Calculated properties

formula  system  functional  average Bader charge of Ti [e]  average Bader charge of Zr [e]  average Bader charge of Hf [e]  average Bader charge of O [e]
Ti-substituted Pbca Hf0.25Zr0.75O2 (antipolar orthorhombic), Ti/(all cations) = 6.25%  σ = 0, single SQS configuration, Zr23Hf7Ti2O64  r²SCAN+rVV10  2.36  2.69  2.73  -1.34